DFT results

Q: What does PBE+D3(BJ) give for Ga₄N₃P (P4̄3m, No. 215) (remark: doubtful: it includes the strain energy of another functional's geometry)?
A: The energy of mixing from GaP and GaN in the F-43m structure is 191.5 meV/atom.

Task: estimate the DFT-PBE result for Ga2PN (P-4m2) (remark: doubtful: it includes the strain energy of another functional's geometry).
Answer: energy of mixing from GaP and GaN in the F-43m structure 216.5 meV/atom